First-principles data

* monoclinic CaGeSe2 (space group Pm): r2SCAN+rVV10 total magnetic moment per atom 0.00 μB/atom
* Co2Ni13 (space group P-1): r²SCAN density 9.26 g/cm3, decomposition energy (negative if stable) 8 meV per atom, E_coh 4.66 eV atom⁻¹, Fermi-level density of states 1.03 per eV per atom
* hexagonal UFeGa(20-21) surface (space group P-62m): r²SCAN (remark: perhaps lowered by a distortion) surface energy σ 1.39 J/m2
* rhombohedral La16LuBi15O48 (space group R3): B3LYP heat of formation -2.51 eV atom⁻¹
* cubic La3AsS3(1 0 0) surface (space group P213): r²SCAN adsorption energy of intact H2O (r²SCAN) -1.08 eV
* monoclinic Li2SnS3(1 0 1) surface (space group C2/c): r2SCAN+rVV10 surface energy σ 0.51 J/m2
* triclinic CoNi7Si8(1 -1 1) surface (space group P-1), NSP calculation: PBEsol work function 4.75 eV
* hexagonal Ru3Os(0001) surface (space group P63/mmc): r²SCAN r²SCAN adsorption energy of H2O -0.61 eV, r²SCAN adsorption energy of NH3 -1.12 eV, adsorption energy of H2O relative to that of NH3 at the r²SCAN level 0.511 eV
* orthorhombic Mg3V2O8 (space group Cmce), substitutional P impurity at the O site (P(O)): r2SCAN, against HSE06's band edges defect-related photoluminescence (PL) peak energy 3.07 eV, classical capture barrier 2.38 eV
* tetragonal Ba2MgAl7 (space group P-4m2): r2SCAN+rVV10 heat of formation -0.26 eV atom⁻¹
* tetragonal SrSnO3: r²SCAN density 6.37 g/cm3, decomposition energy (negative if stable) 7 meV per atom, E_coh 5.16 eV atom⁻¹ [measured: SrSnO3 (perovskite, Pnma): density = 6.434 g/cm³ (from unit-cell volume)]
* tetragonal Hg4BeSe5 (space group I-4), interstitial Al atom (Al(i)): r2SCAN+rVV10 (remark: with one Hg atom pushed out of its site, may include the filling of a band) insertion voltage for a single Al atom -0.18 V